Simulation summary

Rb2Cd2OSe2 (C2/m), (010) facet, slab thickness = 6.4 Å by HSE -> ⟨d_NN⟩ 2.444 angstrom, z_max − z_min of the slab's atomic positions 4.842 angstrom, shortest interatomic distance 2.022 angstrom